Computed values

Calculations on a N-for-O substitution (site 15 of 15) in orthorhombic Al₁₀Ge₂O₁₉ (Cmc2₁) (1 out of 38) with DFT-PBEsol yield a cell spin magnetic moment of 1 μ_B and a largest on-site spin moment of 0.588 μ_B.
With r2SCAN+rVV10, we obtain for a neutral In vacancy (site 4 of 4) in In4Se3S (R3m) (32-atom cell) (remark: doubtful: the moment doesn't fit the electron count, so bands are partly filled on this k-mesh) a cell spin magnetic moment of 0.631 μ_B and a largest on-site spin moment of 0.180 μ_B.
With DFT (LDA), we obtain for a S-for-As substitution (site 1 of 2) in trigonal Ga₃NPAs (P3m1) (1 out of 8) (remark: doubtful) a cell spin magnetic moment of 0.000 μ_B and a largest on-site spin moment of 0.000 μ_B.
Calculations on a neutral Mn vacancy in Cu2MnSiS4 (I-42m) (32-atom cell) with DFT (r2SCAN) yield a cell spin magnetic moment of 13 μ_B and a largest on-site spin moment of 4.330 μ_B.
Calculations on a Ge-for-Co substitution in a sheet of cobalt aluminum chloride (CoAlCl₆) (1 out of 4) with DFT-PBEsol yield a cell spin magnetic moment of 1 μ_B and a largest on-site spin moment of 0.270 μ_B.
With SCAN+rVV10, we obtain for a N-for-O substitution (site 3 of 3) in monoclinic magnesium lanthanum hafnium oxide (MgLa₂HfO₆) (P2₁/c) (doped with 8.33% nitrogen) a cell spin magnetic moment of 1 μ_B and a largest on-site spin moment of 0.544 μ_B.
Calculations on a Mn-for-Ni substitution in rhombohedral bismuth nickel fluoride (BiNiF₆) (R3̄) (1 out of 4) with hybrid DFT (HSE06) (remark: doubtful) yield a cell spin magnetic moment of 7 μ_B.
Calculations on a P-for-S substitution (site 1 of 2) in monoclinic Zn₃S₂Te (Cc) (1 out of 12) with DFT-PBEsol (remark: doubtful) yield a cell spin magnetic moment of 0.496 μ_B and a largest on-site spin moment of 0.066 μ_B.
With DFT (r2SCAN), we obtain for a neutral vacancy on the Ca sublattice in cubic Ca₂NH (Fd3̄m) (periodic cell with 32 atoms) a cell spin magnetic moment of 2 μ_B and a largest on-site spin moment of 0.575 μ_B.
With MGGAC, we obtain for a Sb-for-Se substitution in B4 MgSe (1 out of 24) a cell spin magnetic moment of 0.994 μ_B and a largest on-site spin moment of 0.292 μ_B.
Calculations on a Bi-for-Be substitution in zincblende BeS (F4̄3m) (doped with 6.25% bismuth) with DFT (r2SCAN) (remark: doubtful: the moment doesn't fit the electron count, so bands are partly filled on this k-mesh) yield a cell spin magnetic moment of 0.774 μ_B and a largest on-site spin moment of 0.191 μ_B.
Calculations on an Er-for-vanadium substitution in monoclinic lanthanum vanadium oxide (LaVO₄) (P2₁/c) (1 out of 4) with TASK yield a cell spin magnetic moment of 5 μ_B and a largest on-site spin moment of 3.034 μ_B.
Calculations on a neutral vacancy on the O sublattice (site 1 of 7) in triclinic Cu₃K₂Ge₅O₁₄ (P1̄) (periodic cell with 48 atoms) with TM (remark: doubtful) yield a cell spin magnetic moment of 2 μ_B and a largest on-site spin moment of 0.638 μ_B.
With PBEsol+U, we obtain for a neutral vacancy on the F sublattice in perovskite VKF₃ (Pm3̄m) (periodic cell with 40 atoms) (remark: not the ground state) a cell spin magnetic moment of 25 μ_B and a largest on-site spin moment of 2.466 μ_B.
Calculations on an O-for-F substitution in CsCl-type KF (1 out of 16) with WC yield a cell spin magnetic moment of 1 μ_B and a largest on-site spin moment of 0.901 μ_B.
With DFT (r2SCAN), we obtain for Al substituting for C in Y2CN2O2 (P63/mmc) (1 in 6) a cell spin magnetic moment of 1 μ_B and a largest on-site spin moment of 0.149 μ_B.
Calculations on a neutral vacancy on the Mg sublattice in tetragonal magnesium cadmium zinc oxide (MgCdZn₂O₄) (P4̄2m) (periodic cell with 32 atoms) with r2SCAN+D3(BJ) yield a cell spin magnetic moment of 1.998 μ_B and a largest on-site spin moment of 0.300 μ_B.
With DFT-PBEsol, we obtain for a neutral Al vacancy (site 1 of 2) in In3AlN4 (Pm) (32-atom cell) (remark: doubtful: the moment doesn't fit the electron count, so bands are partly filled on this k-mesh) a cell spin magnetic moment of 2.878 μ_B and a largest on-site spin moment of 0.561 μ_B.
Calculations on an As-for-S substitution in trigonal Ga₄TeSe₂S (P3m1) (1 out of 4) with r2SCAN+D3(BJ) (remark: doubtful) yield a cell spin magnetic moment of 0.399 μ_B and a largest on-site spin moment of 0.048 μ_B.
With DFT-PBEsol, we obtain for Hf substituting for Y in Y2LuAlO6 (R-3) (1 in 8) a cell spin magnetic moment of 1 μ_B and a largest on-site spin moment of 0.135 μ_B.
With hybrid DFT (HSE06), we obtain for K substituting for Cs in Cs2MoF6 (P-3m1) (1 in 6) a cell spin magnetic moment of 6 μ_B and a largest on-site spin moment of 1.258 μ_B.
Calculations on a Sb-for-Se substitution (site 2 of 5) in trigonal ordered CdS₀.₃₇₅Se₀.₆₂₅ (P3m1) (1 out of 15) with DD-PBE0 (remark: doubtful: the k-mesh, or the interpolation on it, may be too coarse) yield a cell spin magnetic moment of 0.000 μ_B and a largest on-site spin moment of 0.000 μ_B.
With DFT (r2SCAN), we obtain for a Pt-for-Cu substitution in orthorhombic Cu₂AgPS₄ (Pmn2₁) (1 out of 8) a cell spin magnetic moment of 1 μ_B and a largest on-site spin moment of 0.350 μ_B.
With mTASK, we obtain for Ta substituting for Mg in MgC2 (P42/mnm) (1 in 16) a cell spin magnetic moment of 0.986 μ_B and a largest on-site spin moment of 0.638 μ_B.